Computed values

Task: estimate the r2SCAN+rVV10 result for HfRuTaO$_7$ (P2$_1$/c, no. 14).
Answer: net magnetic moment μ 0.00 Bohr magnetons per atom

Task: estimate the r²SCAN result for Cs$_4$CI$_3$ (R$\bar{3}$m, no. 166).
Answer: net magnetic moment μ 0.00 Bohr magnetons per atom

Task: estimate the r²SCAN result for MgMnN2 (I-4).
Answer: net magnetic moment μ 0.00 Bohr magnetons per atom

Task: estimate the r2SCAN+rVV10 result for BBi (Im$\bar{3}$, no. 204).
Answer: net magnetic moment μ 0.00 Bohr magnetons per atom

Q: What does r2SCAN+rVV10 give for In$_3$As$_4$Br$_9$ (R3m, no. 160)?
A: The net magnetic moment μ is 0.00 Bohr magnetons per atom.

Task: estimate the r²SCAN result for Ba$_3$Y$_8$ZnO$_{16}$ (P$\bar{4}$m2, no. 115).
Answer: net magnetic moment μ 0.00 Bohr magnetons per atom

As measured, ZnO (P63mc) has a saturation moment per atom of 0.0045 μB (298 K, defect-induced, 480 nm sputtered oxygen-tuned film; thicker films diamagnetic, SQUID magnetometry).
Q: What does r²SCAN give for ZnO (P4$_2$/mcm, no. 132)?
A: The net magnetic moment μ is 0.00 Bohr magnetons per atom.

Task: estimate the r²SCAN result for bcc Cr.
Answer: net magnetic moment μ 0.00 Bohr magnetons per atom

Task: estimate the r²SCAN result for Cr4Si3 (P-1) (remark: the magnetic order is undecided).
Answer: net magnetic moment μ 0.17 Bohr magnetons per atom

Task: estimate the r2SCAN+U result for Ni$_2$ZrO$_4$ (P4$_1$, no. 76).
Answer: net magnetic moment μ 0.00 Bohr magnetons per atom

Q: What does r2SCAN+rVV10 give for ScNbF$_7$ (I4/mmm, no. 139)?
A: The net magnetic moment μ is 0.00 Bohr magnetons per atom.

Task: estimate the r²SCAN result for V2Mn2C (P4/nmm).
Answer: net magnetic moment μ 0.00 Bohr magnetons per atom